amorphous HfO2 with 6.7 OH per nm², after adsorbing 6.7 HCl per nm², 1.20 nm² cell
functional: r²SCAN+rVV10
remark: a rebuilt layer, which a real surface needn't reach; from a provisional projection; one patch of a glass that a learned potential made
average Cl–Hf ICOHP of added Cl bonded to 1 Hf: -4.39 eV
mean ICOBI per Cl–Hf bond, added Cl with 1 Hf neighbors: 0.69